| Compound | Space group | Case | Theory | Remark | Result |
|---|---|---|---|---|---|
| single C_Si defect 1.5 Å beneath the Si-terminated CoSi2(111) surface | - | - | RPBE on rescaled rev-vdW-DF2 geometries | the same calculation in rev-vdW-DF2 missed its lab check on pure metals; the thin clean slab is slightly more stable with its upper planes slid; a whole plane shifted sideways, so it may depend on the slab's size | energy cost of replacing one silicon atom by carbon, relative to gaseous CH4 less 2 H2 and to solid silicon 4.36 eV |
| In-Zn-O in the amorphous phase (In:Zn at. ratio 5:1) | - | In atom (neighbours O at 2.12, 2.16, 2.18, 2.19, 2.22 and 2.26 Å; nearest metal In at 2.98 Å), sample 1, generated by quenching, no defect introduced | r2SCAN meta-GGA | not checked against measurements; a learned potential made the glass | In 1s binding energy shift without final-state effects, relative to the In average in the defect-free film 0.01 eV |
| (001)-oriented twin boundary within monoclinic ZrO2 | - | - | GGA-PBEsol | from thin grains and few k-points, so it can be tenths of an eV off; may depend on the cell's size | energy of the highest occupied state relative to the bulk valence-band top -0.10 eV; lowest unoccupied level relative to the bulk conduction band minimum 0.22 eV |
| polar orthorhombic (Pca21) Hf0.5Zr0.5O2 with Sc on 6.25% of the cation sites and compensating vacancies on 1.56% of the O sites | - | stress-free, one quasi-random Hf15Zr15Sc2O63 cell, single domain, axis 1 the long one and 3 along the polarization as counted from fluorite | r2SCAN meta-GGA | not checked against measurements | stress-form piezoelectric constant (e33) -1.17 C/m²; stress-form piezoelectric constant (e31) -1.58 C/m²; stress-form piezoelectric constant (e32) -1.50 C/m²; stress-form piezoelectric constant (e15) -0.25 C/m²; stress-form piezoelectric constant (e24) 0.66 C/m² |
| hexagonal SrPtAs | P63/mmc | r²SCAN geometry | LAK | - | (ρ₀λ)_a, constant mean free path 10.8 ×10⁻¹⁶ Ω m²; resistivity–mean free path product for transport along c, constant-λ approximation 95.7 ×10⁻¹⁶ Ω m²; ρλ (constant λ, from direction-averaged σ) 15.3 ×10⁻¹⁶ Ω m² |
| CF2CO* on Ir(211) | - | - | rev-vdW-DF2 | - | ΔE_ZPE upon adsorption 0.04 eV; Bader charge on the adsorbate (net) -0.84 e; work-function difference between the surface with and without the adsorbate, one adsorbate per 1.09 nm² 0.26 eV; highest-frequency harmonic mode of the adsorbate 1131 1/cm |
| solid Mo(C5H4tBu)2Br2 | - | crystal type: molecular, space group: P21212, formula units per primitive cell: 2 | r²SCAN-D4//rev-vdW-DF2 | the same calculation in rev-vdW-DF2 missed its lab check on differences between like compounds; melting and decomposition are ignored; this method overstates metal-organics' vapor pressures, on average over tenfold | log10 of the vapor pressure in Pa at 25 °C -7.0; log10 of the vapor pressure in Pa at 225 °C 2.4; log10 of the vapor pressure in Pa at 275 °C 3.6; log10 of the vapor pressure in Pa at 325 °C 4.7; sublimation point at 1 Torr 490 K |
| (101) surface of α-cristobalite SiO2 with a single-silanol density of 4.9 nm⁻² | - | etch step (*O)2SiF2 + COF2(g) → (*O)SiF3 + *OCOF (COF2 breaking the Si-O back bond; once the site has reacted with 1 HF), lateral cell size: 1.63 nm² | RPBE//r²SCAN+rVV10 | not checked against measurements | adsorption energy E_ads before reaction (negative = exothermic) 0.01 eV; E(product) − E(separated reactants) 0.56 eV; energy of reaction from isolated reactants to product at the most favorable site sampled 0.14 eV |
| Si-doped m-Hf0.5Zr0.5O2 (P21/c), 9.38 cat% Si | - | zero pressure, one Zr15Hf14Si3O64 SQS | HSE06 on r²SCAN+rVV10 geometries | not checked against measurements; the monoclinic phase is strongly distorted | theoretical E_gap (counting any defect levels) 5.67 eV |
| adlayer of iPr-amd on Al/Co-terminated CoAl(110) | - | 1.6 nm² cell, iPr-amd: N,N'-diisopropylacetamidinate | RPBE//rev-vdW-DF2 | not checked against measurements; the program warned about an electronic state | adsorbate formation energy, averaged over all adsorbates at 0.6/nm², with respect to CH4(g), NH3(g) and H2(g) 8.87 eV |
| gaseous CHF2O | - | name: difluoromethoxy radical | binary-encounter-Bethe (BEB) theory on Hartree-Fock orbitals with an ωB97M-V threshold | not checked against measurements | energy of the electron-impact ionisation cross-section maximum 118 eV |
| bare Rh(111) | - | O atom (bonded to 3 Rh of the surface) of reacted O3 (split into O (on Rh) and O2 (on Rh)), coverage 1.01 per nm² | RPBE ΔSCF on r²SCAN+rVV10 geometries | not checked against measurements; other products may be lower | O 1s XPS chemical shift referenced to O bonded to O in gas-phase O3, with the work function of the surface without adsorbate added -6.66 eV |